{"compound": "a-SiO₂ (4.1 OH/nm²)", "system": "C atom (in C4H12N2Sn; bonded to 3 H and N; one of 4 alike) of the adsorbed product of the step O-H* + O-Sn(NMe2)3* → (O)2Sn(NMe2)2* + HNMe2 (earlier: Sn(NMe2)4 binds at O-H and loses NMe2 as HNMe2), 0.69 nm⁻² coverage", "method": "PBEsol ΔSCF on r2SCAN+rVV10 geometries", "remark": "not checked against measurements; one small patch, and a learned potential made the glass; the surface is metastable, as it has a lower form; the product may have lower forms", "core-level C 1s binding-energy shift (relative to C bonded to 3 H and N in gaseous Sn(NMe2)4) [eV]": 0.65}
{"compound": "0.25 ML O(hcp)/Ru(0001)-(2×2)", "system": "C atom (bonded to 3 H and C; 5.5 Å above the adsorbate-free surface's top heavy atom; one of 3 alike) of intact adsorbed Si(OEt)4, 0.99 nm⁻² coverage", "method": "r2SCAN ΔSCF on r2SCAN+rVV10 geometries", "remark": "not checked against measurements; the hole is probably overscreened in this small cell; a charge-transfer final state, so the main line may lie higher", "core-level C 1s binding-energy shift (relative to C bonded to 3 H and C in gaseous Si(OEt)4, after adding the adsorbate-free surface's work function) [eV]": 1.16, "final-state (screening) part of the C 1s shift (relative to C bonded to 3 H and C in gaseous Si(OEt)4, after adding the adsorbate-free surface's work function) [eV]": -0.60}
{"compound": "aminated m-HfO₂(001) with 3.8 bridging NH₂/nm² and 3.8 bridging OH/nm²", "system": "C atom (in C3H9Si; bonded to 3 H and Si; one of 3 alike) of the adsorbed product of the step N-H* + SiMe3(NMe2) → N-SiMe3* + HNMe2, 0.95 nm⁻² coverage", "method": "HSE06 ΔSCF on r2SCAN+rVV10 geometries", "remark": "not checked against measurements; the surface is metastable, as it has a lower form; the product may have lower forms", "core-level C 1s binding-energy shift (relative to C bonded to 3 H and Si in gaseous SiMe3(NMe2)) [eV]": -1.19}